Calculated properties

| Formula | Symmetry | Case | experiment | Theory | Remark | Result |
|---|---|---|---|---|---|---|
| NaCuInS3 | Imm2 | - | - | TPSS | doubtful: it includes the strain energy of another functional's geometry | formation energy from the elements -0.39 eV/atom |
| Co₃IrGeSi₃ | R3, No. 146 | at 6 GPa | - | DFT (PBEsol) | without LO-TO splitting | maximum zone-center phonon frequency (no LO-TO splitting) 427 cm-1 |
| AlGa₂Sc₃N₆ | Cm, No. 8 | - | - | DFT (PBEsol) | - | crystal density 5.228 g/cm³; ⟨dNN⟩ 2.111 Å; unit-cell edge length a 10.12 Å; b 3.059 Å; unit cell dimension c 8.788 Å; β (conventional cell) 115.9 deg |
| chromium mononitride | P6̄m2, No. 187 | - | - | DFT (PBEsol) | - | near-Fermi-level density of states (DOS, window half-width ≈ 0.2 eV) 0.664 states/eV per atom; average band velocity magnitude at EF 3.446 10⁵ m/s |
| ZrTi3O8 | C2/m | +1% biaxial strain in the (001) plane | - | rigid-ion Morse (force field) | - | strain energy 2.574 meV atom⁻¹; average in-plane stress (σxx + σyy)/2 (tensile > 0) 3.708 GPa |
| InBN₂ | P3m1, No. 156 | - | - | DFT (PBEsol) | - | formation energy from the elements 0.07 eV/atom |
| SnMnO₂Br₂ | Pmm2, No. 25 | - | - | vdW-DF-cx | - | near-Fermi-level density of states (DOS, window half-width ≈ 0.4 eV) 0.323 states/eV per atom; largest single-site spin moment (m_max) 4.259 μB |
| Ge₄C | Imma, No. 74 | - | - | DFT (PBEsol) | - | crystal density 5.458 g/cm³; ⟨dNN⟩ 2.259 Å; unit-cell edge length a 3.595 Å; b 3.825 Å; unit cell dimension c 26.77 Å; average first-shell bond length around the Ge site 2.349 Å |
| cubic titanium(IV) sulfide | - | - | TiS2 (P-3m1): Debye temperature = 234 K (powder, calorimetric, from T^3 term, counting one atom per formula unit, low-temperature heat capacity) | PBE+D3(BJ) | - | longitudinal sound velocity vl (polycrystalline) 5.487 km s⁻¹; shear sound speed (polycrystalline) 3.178 km s⁻¹; ΘD (elastic) 397.5 K |
| Ga₂Sc₂YN₅ | Imm2, No. 44 | - | - | r2SCAN+rVV10+SOC | - | volume per atom 11.3 Å³ per atom |
| alpha-stannous oxide | - | - | - | DFT (LDA) | - | total density of states (TDOS) at EF 0.072 states/eV per atom |
| ordered AlP₀.₅Sb₀.₅ | R3m, No. 160 | (112̄0) in-plane biaxial strain of -2.4%, no out-of-plane cell relaxation | - | PET-OMAD-S (machine-learned potential) | without LO-TO splitting | maximum zone-center phonon frequency (no LO-TO splitting) 438 cm-1 |
| Al₂InSb₃ | Cm, No. 8 | Cm ordering, 44% unlike pairs | - | HSE06@PBE | - | calculated E_gap 1.18 eV |
| NaCu3O2 | R-3m | - | - | DFT (PBEsol) | - | ΘD (elastic) 165.0 K |
| Co3Pb2S2 | R-3m | - | - | AM05 | - | near-Fermi-level density of states (DOS, window half-width ≈ 0.2 eV) 0.709 states/eV per atom; spin polarisation near the Fermi level 29.58 %; largest single-site spin moment (m_max) 0.263 μB |
| AlZr₂N | P6₃/mmc, No. 194 | (0001) in-plane biaxial strain of +2%, no out-of-plane cell relaxation | - | DFT (PBE) | - | near-Fermi-level density of states (DOS, window half-width ≈ 0.2 eV) 0.404 states/eV per atom; strain energy 13.09 meV atom⁻¹; average in-plane stress (σxx + σyy)/2 (tensile > 0) 6.261 GPa |